Formula	Symmetry	System	Theory	Remark	Result
Al3Sc	Pm-3m	free-standing 4.95 nm thick (111) film, 21 atomic layers	RPBE on rescaled r2SCAN geometries	this method missed its lab check on elements' work functions	workfunction ϕ 4.21 eV
adlayer of TiCp on Si-terminated C54-TiSi2(111)	-	1.82 nm² cell	rev-vdW-DF2	the surface itself rearranges; a forced packing, past saturation; the program warned about an electronic state	Φ(θ = 5.0 nm⁻²) 3.44 eV; mean Bader charge per adsorbate at 5.0 per nm² 0.52 e
an adlayer of dmap on Si-terminated NiSi2(111)	-	1.54 nm² cell, dmap: 1-dimethylamino-2-propoxide	rev-vdW-DF2	-	Φ(θ = 4.6 nm⁻²) 3.45 eV; mean Bader charge per adsorbate at 4.6 per nm² -0.82 e
bare W(110) surface	-	full inhibitor layer of phenylphosphonic acid (bound by PhPO3H2 → PC6H6O3* + ½ H2), 1.48 nm² cell, 2.0 molecules per nm²	r2SCAN+rVV10	-	vacuum level relative to the Fermi level, E_vac − EF 3.54 eV
overlayer of N(CH₃)₃ on Al-terminated NiAl(100)	-	1.0 nm² cell	rev-vdW-DF2	-	Φ(θ = 1.0 nm⁻²) 3.15 eV; mean Bader charge per adsorbate at 1.0 per nm² -0.17 e; Φ(θ = 2.0 nm⁻²) 2.48 eV; mean Bader charge per adsorbate at 2.0 per nm² -0.20 e; Φ(θ = 3.0 nm⁻²) 2.02 eV; mean Bader charge per adsorbate at 3.0 per nm² -0.22 e
Os	P63/mmc	free-standing 0.69 nm thick (11-20) film, 5 atomic layers	DFT-r2SCAN	this method missed its lab check on elements' work functions	workfunction ϕ 4.83 eV
cubic niobium	Im-3m	unsupported 0.94-nm-thick nanosheet with (110) faces, made, 4 atomic layers	DFT-r2SCAN	this method missed its lab check on elements' work functions	workfunction ϕ 4.59 eV
initially bare Mo(100), after adsorbing 7.6 N per nm²	-	0.79 nm² cell	RPBE//r2SCAN+rVV10	r2SCAN+rVV10 missed its lab check on level shifts; r2SCAN+rVV10's magnetism here may be an artefact	electronic work function 3.42 eV; work function change relative to the unmodified surface -0.49 eV